DFT results

Compound  Symmetry  Case  Functional  Debye characteristic temperature from elastic data [K]
HfZrCdC  Amm2  1 + 1 superlattice  PET-OMat-S (machine-learned potential)  350.1